Computed values

optB88-vdW//rev-vdW-DF2 gives the reaction (Cp)* → CHCHCHCHCH* on Si-terminated TaSi2(10-12) (remark: the same calculation in rev-vdW-DF2 missed its lab check) an activation energy (E$_{a}$) relative to the adsorbed reactant state of 1.10 eV. r²SCAN gives fcc Au Σ3 (11$\bar{1}$)/($\bar{1}$$\bar{1}$5) [1$\bar{1}$0] asymmetric tilt grain boundary (remark: not checked against measurements) a work of cohesion of the perfect crystal across the grain-boundary planes of 1.98 J/m^2. r2SCAN + T-matrix and Boltzmann transport predicts that O at an interstitial site in AlAs (neutral, defect concentration 1 × 10²⁰ cm⁻³) (remark: this method missed its lab check; rough, as an atom is too loosely held to be harmonic) has a mean phonon scattering rate at 0.5 THz due solely to defect-induced IFC changes of 0.022 ns⁻¹, a mean phonon scattering rate at 1 THz due solely to defect-induced IFC changes of 8.8 ns⁻¹, a mean phonon scattering rate at 1.5 THz due solely to defect-induced IFC changes of 3.3 ns⁻¹, a mean phonon scattering rate at 2 THz due solely to defect-induced IFC changes of 19 ns⁻¹, a mean phonon scattering rate at 3 THz due solely to defect-induced IFC changes of 49 ns⁻¹ and a mean phonon scattering rate at 4 THz due solely to defect-induced IFC changes of 33 ns⁻¹. ωB97M-V//ωB97X-D3(BJ) gives the gas-phase dissociative electron attachment e⁻ + Rh(allyl) → Rh⁻ + allyl (remark: not checked against measurements; an atom's spin-orbit lowering may be too small) a reaction threshold energy from thermochemistry at 0 K of 2.05 eV. LC-ωPBE-D3(BJ)/SMD//B3LYP-D4 gives the aqueous reaction HF + GeCl(OH)3 → HCl + GeF(OH)3 (undissociated molecules at 1 mol/L in pure water, no explicit solvent) (remark: checked against only a few measurements; the continuum hydrates HF too weakly) a reaction free energy at 25 °C of 3.2 kJ mol⁻¹. HSE06 on r2SCAN geometries predicts that an O atom (bonded to 1 In, 1 Ga and 1 Zn at 1.85 to 2.14 Å) in amorphous mixed oxide of indium, gallium and zinc in the atomic proportions 1:3:2 (defect-free, melt-quenched sample 1) (remark: such values missed their lab check; a learned potential made the glass) has a C_Q(¹⁷O) of 4.93 MHz. r2SCAN+rVV10 gives one Ne atom in SiO$_{2}$ (amorphous) (bottleneck of one cell, ring = 9 Si + 9 O, d(bottleneck center–nearest atom) = 2.22 Å in the unperturbed host, guest–host d$_{min}$ = 2.41 Å for Ne···O) (remark: not checked against measurements; a learned potential made the glass) an E$_{TS}$ − E$_{gas}$ for permeation (TS: highest point of the easiest path through the glass, gas: free-gas reference state) of 0.29 eV, a diffusion energy barrier ΔE$_{diff}$ (top of the easiest pathway through the glass, with the lowest-energy site as zero) of 0.44 eV and a ΔE$_{ZPE}$ for the barrier to permeation of 0.03 eV. PBEsol gives Al on the Sc site at the coincidence interface between Al$_{3}$Sc(111) and N-terminated TiN(111) (TiN strained -3.4% and -3.4% to fit a 1:4 surface-cell match at 0°, antisite density one per 0.87 nm²) (remark: the same calculation in r2SCAN missed its lab check; an idealized interface, with no sites tried inside the TiN; the conductor would break within itself first) a negative of the Rice–Wang embrittling potency for an antisite atom on the TiN fracture surface of -1.64 eV. PBE0-D3(BJ)//ωB97X-D3(BJ) gives the reaction of MoO$_{2}$Br$_{2}$ with HCOOH to form MoO$_{2}$(HCOO)Br and HBr in the gas phase (remark: the same calculation in ωB97M-V missed its lab check on activation energies; the saddle lies below the separated products) an enthalpy of activation at 298 K (singlet pathway, from separated reactants) of 35.0 kJ mol⁻¹. transition-state theory on optB88-vdW//r2SCAN+rVV10 gives the reaction [C4H12NSi]* + Zr(NMe2)4 → NMe2* + [C4H12NSi]Zr(NMe2)3* (Zr(NMe2)4 = tetrakis(dimethylamido)zirconium) at a full inhibitor layer of bis(dimethylamino)dimethylsilane (bound by SiMe2(NMe2)2 → SiC4H12N* + C2H6N*; 1.1 per nm²) on bare (100) face of TiN (A = 1.78 nm², P = 10 Pa) (remark: not checked against measurements; a higher saddle may lie on the way; from a constrained structure, not a true saddle; other bonds change too; with estimated vibrations) a base-10 logarithm of the reverse rate coefficient in s⁻¹ at 250 °C of -1.0. r²SCAN gives an O atom (bonded to 1 In and 3 Zn; 3.44 Å from the defect) at interstitial H (charge -1; as H on metal; nearest metals Zn at 1.6 Å, Zn at 1.7 Å, Zn at 2.7 Å, Zn at 2.7 Å and Zn at 2.8 Å) in amorphous In-Zn oxide (In:Zn = 1:5) (remark: such values missed their lab check; a learned potential made the glass; usually not the lowest form at this charge; the sign means little, as η is near 1) a C_Q(¹⁷O) of -2.75 MHz and a η$_{Q}$ of 0.90. B2GP-PLYP-D3(BJ)//ωB97X-D3(BJ) gives the reaction H$_{2}$NO(g) + e⁻ → NH$_{2}$⁻(g) + O(g) (remark: not checked against measurements) a reaction threshold energy from thermochemistry at 0 K of 3.06 eV. HSE06 on r2SCAN geometries predicts that an O atom (bonded to 4 In; 3.46 Å from the defect) at an O vacancy holding one H (charge -1; as H on metal; the missing O was bonded to 1 In, 1 Ga and 2 Zn; nearest metals Ga at 2.0 Å, In at 2.1 Å, Zn at 2.3 Å, Zn at 2.4 Å and In at 3.6 Å) in amorphous InGaZnO4 (remark: such values missed their lab check; a learned potential made the glass; it may ionize in a larger cell; metals trap two of the electrons, and in HSE06 such forms are almost never as stable as charge +1; the sign means little, as η is near 1) has a C_Q(¹⁷O) of 1.86 MHz. detailed balance with unit sticking on optB88-vdW//rev-vdW-DF2 predicts that CH$_{3}$N(CH$_{3}$)CHCHN(CH$_{3}$)CH$_{3}$ adsorbed on Ni-terminated δ-Ni$_{2}$Si(100) (axes b < a < c) (remark: the same calculation in rev-vdW-DF2 missed its lab check on binding energies) has a log₁₀ of the desorption rate coefficient in s⁻¹ at 200 °C of -6.4, a log₁₀ of the desorption rate coefficient in s⁻¹ at 300 °C of -2.0 and a log₁₀ of the desorption rate coefficient in s⁻¹ at 400 °C of 1.0. scalar-relativistic PBE0 gives an isolated pair of neutral O and Zn atoms (lowest electronic state found, relative to the separate atoms) (remark: not checked against measurements) a potential energy of interaction with the atoms 0.9 Å apart of 50.71 eV, a potential energy of interaction with the atoms 1 Å apart of 29.42 eV, a potential energy of interaction with the atoms 1.1 Å apart of 16.23 eV, a potential energy of interaction with the atoms 1.2 Å apart of 8.201 eV, a potential energy of interaction with the atoms 1.3 Å apart of 3.472 eV and a potential energy of interaction with the atoms 1.4 Å apart of 0.822 eV. HSE06 gives Mo at an interstitial site in GaSb (remark: a lower state may be missing; this method missed its lab check) a lowest value of q among the stable charge states of 0.00 e. r2SCAN+rVV10 gives TaCl5 adsorbed on a full inhibitor layer of butanethiol (bound by BuSH → C4H9* + S* + ½ H2; 2.7 per nm²) on pristine W(110) (supercell area of 1.48 nm²) (remark: it binds more strongly between the inhibitors) a minimum Ta(molecule)–H(inhibitor) distance of 3.17 Å, an elevation of the precursor's Ta above the highest non-hydrogen atom of the undisturbed layer of 1.6 Å and an adsorbate net charge from Bader analysis of -0.37 e. optB86b-vdW on r2SCAN geometries gives W substituting for Ti in TiB$_{2}$ (space group P6/mmm) (element-rich limits at μ$_{i}$ = μ$_{i}$(pure element) or where a vacancy formation energy reaches zero, other compounds neglected) (remark: not checked against measurements; may not be converged with the cell's size) a solution energy of W under Ti-rich conditions, relative to bulk W of 2.11 eV and a solution energy of W under B-rich conditions, relative to bulk W of -1.18 eV. LAK on r2SCAN geometries gives a Ga atom (neighbours O at 1.86, 1.88, 1.93 and 1.97 Å; nearest metal Ga at 2.77 Å; 2.04 Å from the defect) at an O vacancy (charge +1; the missing O was bonded to 2 Ga and 2 Zn; nearest metals Ga at 1.8 Å, Ga at 2.0 Å, Zn at 2.5 Å, Zn at 2.5 Å and Zn at 2.8 Å) in a-GaZnO (Ga:Zn = 2:1) (remark: not checked against measurements; a learned potential made the glass; the isotropic part lacks core polarization; this form is never the stable one in HSE06) an isotropic ⁶⁹Ga hyperfine interaction A$_{iso}$ of 691 MHz, a gallium-69 principal hyperfine value of least magnitude of 661 MHz, a ⁶⁹Ga hyperfine principal value (intermediate in magnitude) of 661 MHz and a gallium-69 principal hyperfine parameter A of largest magnitude of 751 MHz. PBE0-D3(BJ) gives gaseous In(dmp) (dmp: 3-dimethylaminopropyl) a R(In-C), central atom-ligand of 2.276 Å, a R(In-N), central atom-ligand of 2.573 Å, an IAO charge on the central In of 0.24 e and a net atomic charge of the central indium atom by Bader partitioning of 0.47 e. r2SCAN on r2SCAN+rVV10 geometries gives a C atom (in CH3Ga; bonded to 3 H and Ga) of reacted GaMe3 (split into CH3Ga (on Ru) and 2 × CH3 (on Ru)) on bare Ru(0001) (coverage 0.99 per nm²) (remark: other products may be lower) a ground-state partial charge on C from Bader analysis of -0.45 e, a net Bader charge of the core-ionized carbon atom, core-hole charge included of -1.20 e and a screening electrons gained by the adsorbate with the core hole (Bader count, which overstates charge transfer) of 0.84. HSE06-D3(BJ)//r2SCAN+rVV10 gives the reaction Cl* + H* → HCl(g) (recombinative desorption) at neighbouring atoms of two dimers in one row (Si-Cl and Si-H) on otherwise H-covered Si(001)-2×1, with one As atom just under the site (2.36 nm² cell) (remark: not checked against measurements; its electronic state is in doubt) a reaction energy with products at infinite separation of 2.08 eV and a reaction energy with products still adsorbed of 1.79 eV. optB88-vdW//rev-vdW-DF2 gives dissociation of adsorbed H$_{2}$O into OH* and H* on Si-terminated t-MoSi$_{2}$(112) (tetragonal) (remark: the same calculation in rev-vdW-DF2 missed its lab check) an activation energy (E$_{a}$) relative to the adsorbed reactant state of 0.40 eV and a transition-state energy referenced to the vapor-phase reactant of -0.02 eV. rev-vdW-DF2//r2SCAN+rVV10 gives Hf(NEtMe)4 adsorbed on bare Si(100), with buckled dimers (p(2×2)) (molecular adsorption, coverage 0.42 nm⁻²) (remark: the same calculation in r2SCAN+rVV10 missed its lab check) an adsorption energy, negative when adsorption is favourable of -3.70 eV. PBEsol gives perovskite GdScO3 ((001) film at -2% biaxial strain, space group P21/m, pseudocubic axes a ≤ b, single domain at 0 K and fixed strain) (remark: not checked against measurements) an orientationally averaged static dielectric constant of 26.0, a static relative permittivity along the film normal of 28.6, a static relative permittivity along the a axis of 21.1, a zero-frequency dielectric constant for E ∥ b of 28.3 and a static k value in the c direction of 28.5. r²SCAN predicts that a Si dangling bond (backed by three Si, a model of the Pb1 centre) near the interface of model 3 of the SiO$_{2}$/Si(001) interface (1.0 Å into the Si from interface 1, total charge +1, reaction: Si-H → bare Si + H in a nearby bond) (remark: one path at one site in one model; the same calculation in HSE06 missed its lab check) has an energy of the transition state relative to the neutral passivated site alone and a hole at the valence edge of Si of 2.31 eV and an energy of the final state relative to the neutral passivated site alone and a hole at the valence edge of Si of 1.81 eV. PBEsol ΔSCF on r2SCAN geometries predicts that a complex of the O self-interstitial and the O self-interstitial in HfZrO$_{4}$ (space group Pc) (polar orthorhombic phase, Hf and Zr in alternate (001) planes, charge 0, on the O site with 2 Zr at 2.04 to 2.16 Å and 1 Hf at 2.13 Å, atom: Hf with 8 O at 2.04 to 2.66 Å, 2.7 Å from the defect) (remark: such values missed their lab check, which had only other elements; the frozen core may make Hf's shifts 10 to 20% too large) has a Hf 4f binding energy shift with respect to the pristine bulk of 0.04 eV. HSE06 (relaxed in HSE06) gives missing oxygen atom in amorphous In-Ga oxide with an In-to-Ga atomic ratio of 1:1 (180-atom cell, configuration 3, Fermi energy at the conduction band edge, ½O$_{2}$ reference) (remark: a learned potential made the glass; not checked against measurements) a formation energy at the most stable site in charge state 0 of 2.45 eV. r2SCAN+rVV10 on r2SCAN geometries gives cleavage fracture on a (111) plane decorated with Ge_Rh substitutional defects in Rh (space group Fm$\bar{3}$m) (4.0 Ge atoms/nm² (1 per 4 primitive surface cells), charge-neutral supercell, cleaved between atomic layers 2.19 Å apart) (remark: the same calculation in r2SCAN missed its lab check) a relaxed ΔW$_{sep}$ per Ge atom (bulk-to-surface E$_{seg}$, negative if embrittling) of -0.86 eV and a relative change in relaxed work of separation with respect to the pure crystal of -10.3 %. RPBE//r2SCAN+rVV10 predicts that the reaction Ge2H6(g) → GeH3* + GeH3* (dissociative adsorption; GeH3 goes to the Sn atom and GeH3 to the Ge atom) at the two atoms of one dimer (bare Ge and bare Sn) on Ge(001)-(2×1):H surface, apart from the reacting sites (surface supercell of 2.56 nm²) (remark: r2SCAN+rVV10 missed its lab check on barriers; a lower path may exist) has a barrier height referenced to the adsorbed state of 0.98 eV, an E$_{TS}$ relative to separated reactants of 1.23 eV and an overall reaction barrier, maximum energy rise from any state to a subsequent state of 1.23 eV. PBEsol (partly with r2SCAN force constants) + T-matrix and Boltzmann transport predicts that Be on B's site in cubic BAs (space group F-43m) (charge -1, no free-carrier scattering, 1e20 defects/cm³) (remark: the same calculation in r2SCAN missed its lab check on dopants that give free carriers) has a lattice thermal conductivity κ$_{L}$ at 200 K of 379 W m⁻¹ K⁻¹, a lattice thermal conductivity κ$_{L}$ at 400 K of 238 W m⁻¹ K⁻¹ and a lattice thermal conductivity κ$_{L}$ at 600 K of 176 W m⁻¹ K⁻¹. HSE06 on r2SCAN geometries gives an O atom (bonded to 3 Ga and 1 Zn; 3.06 Å from the defect) at an O vacancy holding one H (charge -1; as H on metal; the missing O was bonded to 2 Ga and 2 Zn; nearest metals Ga at 1.4 Å, Ga at 1.7 Å, Ga at 2.1 Å, Ga at 3.0 Å and Ga at 3.6 Å) in a-GaZnO (Ga:Zn = 5:1) (remark: such values missed their lab check; a learned potential made the glass; metals trap two of the electrons, and in HSE06 such forms are almost never as stable as charge +1) a C_Q(¹⁷O) of -2.03 MHz.